Simulation summary

triclinic Cs2Al2O(AsO4)2 in P-1, no. 2 / r2SCAN meta-GGA / C24: 8.2 GPa / C25: -3.6 GPa / C26: 15.2 GPa / C34: -0.2 GPa / C35: 2.2 GPa / C36: -3.1 GPa
orthorhombic La2Ir in Pnma, no. 62, Ir-193 Moessbauer spectrometry / r2SCAN meta-GGA / Ir isomer shift relative to Ir metal: 2.57 mm/s
hexagonal Ti3Au2In3 in P-62m, no. 189 / r2SCAN meta-GGA / absolute value of the nuclear quadrupole coupling constant of indium: 202 MHz / max. NQR freq. (In): 33.3 MHz
monoclinic ZrPt3Si2 in C2/m, no. 12 / r2SCAN meta-GGA / distance between the nearest platinum and silicon atoms: 2.30 Å / distance between the nearest zirconium and platinum atoms: 2.89 Å